Simulation summary

When a neutral Si vacancy in SnSiO4 [Cmmm] (under +1.5% of biaxial strain in the (001) plane ({001} on the underlying tetragonal axes), 24-atom cell, from the pure elements) is calculated with GGA-PBEsol, the E_f is 13.52 eV.
When neutral antisite Ge on the Si sublattice (Ge_Si) (4-fold site) in ordered Ge₁.₅Si₁.₅N₄ [R-3m, No. 166] (28-atom supercell, elemental reference states) is calculated with LDA, the E_f is 1.92 eV.
When a neutral Nb-site vacancy (V_Nb) in TaNb₂CN₂ [P-6m2, No. 187] (+1.5% biaxial epitaxial strain on (0001) (ordered-phase indexing), 24-atom simulation cell, elemental phases as reference) is calculated with optB88-vdW (remark: doubtful: it includes the strain energy of another functional's geometry), the E_f is 3.91 eV.
We ran GGA-PBEsol on neutral interstitial In (Inᵢ) in InGaAlSb₃ [Imm2, No. 44] (30-atom supercell, elemental reference states) (remark: doubtful) and found that its E_f is 1.47 eV.